CaPbMo2O8 (I-4) | r2SCAN50 | onset of the high-absorption region (α ≥ 10/μm): 6.884 eV | R at 589 nm: 10.55 % | n(589 nm): 1.962 | k (589 nm): 0.000 | n(193 nm): 2.422 | k (193 nm): 0.000
CsErS2 (R-3m) | r2SCAN+SOC | largest atomic spin magnetic moment: 2.840 μB | highest atom-resolved orbital moment mL in absolute value: 0.950 μB
Rb2GeBr2I2 (I4/mmm) | vdW-DF3-opt2 | conduction-band effective mass: 0.21 m_e
C10H4Cl2N4Se4 (P21/c), lattice fixed to that of C10H4Cl2N4S4 | HSE06+D3 | conduction-band effective mass: 0.78 m_e
Cs2TlI3 (Immm) | LDA | calculated band gap: 3.2 eV
TaPtSi (F-43m) | r²SCAN | E_form: -0.4 eV/atom
α-Mg2C3, (001)-plane biaxial strain: +2%, cell clamped out of plane | HSE | conduction-band effective mass: 0.44 m_e
PbCd2Se3 (P21/m) | vdW-DF3-opt1 | calculated band gap: 0.3 eV
Cd2Hg3Se5 (R3m) | PET-MAD-S 1.6+D3(BJ) (machine-learned potential) | cell volume per atom: 29 Å3/atom
Li3PdGa2Al3 (P-62m) | r2SCAN-L | cell volume per atom: 15 Å3/atom
PbFBr (Cmcm) | HSE (remark: doubtful) | conduction-band effective mass: 0.35 m_e
ZrNi6Ge6 (P6/mmm) | r²SCAN | E_form: -0.3 eV/atom
HgZnSe2 (Cm), -0.75% uniaxial strain along [11-20] | HSE | cell parameter a: 7.228 angstrom | length of lattice vector b: 4.197 angstrom | unit-cell edge length c: 7.305 angstrom | ρ: 6.725 g cm⁻³ | average nearest-neighbour interatomic distance: 2.519 angstrom | minimum first-shell distance around Se: 2.459 angstrom
SrCa3SiGe (P1) | MACE-MPA-0+D3(BJ) (machine-learned potential) | transverse elastic wave velocity in the polycrystal: 2.709 km/s | Debye temperature (elastic): 296.2 K
TiMn2Se6 (P-3m1), pressure: 3 GPa | r2SCAN+rVV10 | cell volume per atom: 20 Å3/atom
orthorhombic PbCl2, +2.25% shear deformation between [010] and [100] | GLLB-SC | conduction-band effective mass: 0.97 m_e
Ge3Se2S (Amm2), (001) in-plane biaxial strain of +0.8% | r2SCAN+rVV10 | cell parameter a: 3.750 angstrom | length of lattice vector b: 9.091 angstrom | unit-cell edge length c: 8.195 angstrom | ρ: 4.849 g cm⁻³ | average nearest-neighbour interatomic distance: 2.501 angstrom | minimum first-shell distance around Se: 2.511 angstrom
LiAgSnN2 (P-4m2) | SevenNet-l3i5 (machine-learned potential) | lowest optical-branch frequency at the BZ center (negative for an imaginary mode): -54.61 cm^-1
MgCd2Hg2S5 (R3m) | GGA-PBEsol | E_form: -0.6 eV/atom
V4Pt3Co (P4/mmm), lattice fixed to that of V4Ru3Co | GGA-PBEsol | average nearest-neighbour interatomic distance: 2.484 angstrom | average first-shell bond length around the Pt site: 2.717 angstrom
LuCoC2 (P4/nmm) | PET-OMat-S (machine-learned potential) | cell volume per atom: 11 Å3/atom
La6GeSb2 (Amm2) | SevenNet-0 (machine-learned potential) (remark: doubtful; without LO-TO splitting) | highest phonon wavenumber at q = 0 (without LO–TO splitting): 146 cm^-1
Cs2InF5 (P4/mmm), +1.5% biaxial strain in the (001) plane | GGA-PBEsol | elastic strain energy: 0.911 meV per atom | average of the two in-plane principal stresses (tension taken as positive): 0.462 GPa
AuIn2SnBi (P3m1), (0001) in-plane biaxial strain of +1.5% | PET-OMat-S (machine-learned potential) | elastic strain energy: 1.593 meV per atom | average of the two in-plane principal stresses (tension taken as positive): 0.502 GPa